Calculated properties

1. ordered Ge0.4Si0.6 (R3m), (0001) in-plane biaxial strain of -2.4%: MACE-MPA-0 (machine-learned potential) E_strained − E_unstrained 14.79 meV atom⁻¹, average in-plane normal stress (+ tensile, − compressive) -4.752 GPa
2. Pb6O (P-31c), (0001) in-plane biaxial strain of -2%: MACE-MPA-0 (machine-learned potential) E_strained − E_unstrained 3.458 meV atom⁻¹, average in-plane normal stress (+ tensile, − compressive) -1.029 GPa
3. HfO2 (P4_2/nmc), (100) in-plane biaxial strain of -3.6%: DFT-PBEsol E_strained − E_unstrained 32.27 meV atom⁻¹, average in-plane normal stress (+ tensile, − compressive) -13.89 GPa
4. MgCdZn4O6 (P2/m), (001) in-plane biaxial strain of -1.6%: MACE-MPA-0 (machine-learned potential) E_strained − E_unstrained 4.805 meV atom⁻¹, average in-plane normal stress (+ tensile, − compressive) -4.661 GPa
5. NbMo (Cmmm), (100) in-plane biaxial strain of +3%: PET-OMat-S (machine-learned potential) E_strained − E_unstrained 31.65 meV atom⁻¹, average in-plane normal stress (+ tensile, − compressive) 9.784 GPa
6. cubic CsCdCl3 (Pm-3m), (001) in-plane biaxial strain of +3%: DFT (LDA) E_strained − E_unstrained 10.54 meV atom⁻¹, average in-plane normal stress (+ tensile, − compressive) 2.188 GPa
7. trigonal Ge2Sb2Te5, under uniaxial strain of +1% in the [11-20] direction: rev-vdW-DF2 E_strained − E_unstrained 0.558 meV atom⁻¹, uniaxial stress (+ tensile, − compressive) 0.616 GPa
8. alpha-HgI2 (P4_2/nmc), (001) in-plane biaxial strain of +2.4%: PBE+D3(BJ) E_strained − E_unstrained 2.546 meV atom⁻¹, average in-plane normal stress (+ tensile, − compressive) 0.419 GPa